Simulation summary

N2(ad) on a Ru(0001) slab preloaded with 2.5 acac ligands per nm², 1.59 nm² cell, acac: acetylacetonate by optB88-vdW//rev-vdW-DF2 (remark: the same calculation in rev-vdW-DF2 missed its lab check on clean surfaces) => adsorption energy (negative if bound) -0.72 eV
Rh(EtCp)(cod) adsorbed on Rh(211) precovered with 7.3 CO per nm², 1.78 nm² cell, cod: 1,5-cyclooctadiene by rev-vdW-DF2 (remark: this method missed its lab check on clean surfaces) => adsorption energy (negative if bound) -2.05 eV
CH3OH adsorbed on Mo(321) with an Cl precoverage of 7.2 nm⁻², slab cell with a surface area of 1.11 nm² by RPBE//rev-vdW-DF2 (remark: the same calculation in rev-vdW-DF2 missed its lab check on clean surfaces) => adsorption energy (negative if bound) -0.12 eV, change in adsorption energy from the clean surface (positive if weaker) 0.33 eV